DFT results

We ran r2SCAN on BaNi5P2 (space group Immm, orthorhombic) and found that its volume-normalised absorption cross-section of a small spherical particle in water over 400–700 nm is 21 μm²/μm³ and its volume-normalised absorption cross-section of a small spherical particle in water over 700–1350 nm is 7.1 μm²/μm³. When NiAuO2 (space group R-3m, rhombohedral) is calculated with r2SCAN+U, the volume-normalised absorption cross-section of a small spherical particle in water over 400–700 nm is 12 μm²/μm³ and the volume-normalised absorption cross-section of a small spherical particle in water over 700–1350 nm is 25 μm²/μm³. When Y2Ga6Al (space group P-3m1, trigonal) is calculated with r2SCAN, the volume-normalised absorption cross-section of a small spherical particle in water over 400–700 nm is 9.9 μm²/μm³ and the volume-normalised absorption cross-section of a small spherical particle in water over 700–1350 nm is 3.3 μm²/μm³. We ran r2SCAN on Y3Ga4 (space group Cmcm) and found that its volume-normalised absorption cross-section of a small spherical particle in water over 400–700 nm is 16 μm²/μm³ and its volume-normalised absorption cross-section of a small spherical particle in water over 700–1350 nm is 7.1 μm²/μm³. We ran r2SCAN on Mg2Pd5Sb (space group Pbam) and found that its volume-normalised absorption cross-section of a small spherical particle in water over 400–700 nm is 20 μm²/μm³ and its volume-normalised absorption cross-section of a small spherical particle in water over 700–1350 nm is 4.9 μm²/μm³. We ran r2SCAN on MgAg3ZnGa (space group P21/m, monoclinic) and found that its volume-normalised absorption cross-section of a small spherical particle in water over 400–700 nm is 11 μm²/μm³ and its volume-normalised absorption cross-section of a small spherical particle in water over 700–1350 nm is 1.9 μm²/μm³. When La2Ag3Al (space group Cm) is calculated with r2SCAN, the volume-normalised absorption cross-section of a small spherical particle in water over 400–700 nm is 26 μm²/μm³ and the volume-normalised absorption cross-section of a small spherical particle in water over 700–1350 nm is 5.4 μm²/μm³. When Pd9InSb2 (space group P4/mmm, tetragonal) is calculated with r2SCAN, the volume-normalised absorption cross-section of a small spherical particle in water over 400–700 nm is 13 μm²/μm³ and the volume-normalised absorption cross-section of a small spherical particle in water over 700–1350 nm is 2.9 μm²/μm³. We ran r2SCAN on Hf6Zr2N (space group Fm-3m) and found that its volume-normalised absorption cross-section of a small spherical particle in water over 400–700 nm is 19 μm²/μm³ and its volume-normalised absorption cross-section of a small spherical particle in water over 700–1350 nm is 4.4 μm²/μm³. When Zr4C2P (space group Cmcm, orthorhombic) is calculated with r2SCAN, the volume-normalised absorption cross-section of a small spherical particle in water over 400–700 nm is 15 μm²/μm³ and the volume-normalised absorption cross-section of a small spherical particle in water over 700–1350 nm is 5.9 μm²/μm³. We ran r2SCAN on V2WIr5 (space group Pbam, orthorhombic) and found that its volume-normalised absorption cross-section of a small spherical particle in water over 400–700 nm is 7.8 μm²/μm³ and its volume-normalised absorption cross-section of a small spherical particle in water over 700–1350 nm is 2.6 μm²/μm³. When Hf4PtN2 (space group Cmcm, orthorhombic) is calculated with r2SCAN, the volume-normalised absorption cross-section of a small spherical particle in water over 400–700 nm is 19 μm²/μm³ and the volume-normalised absorption cross-section of a small spherical particle in water over 700–1350 nm is 5.2 μm²/μm³.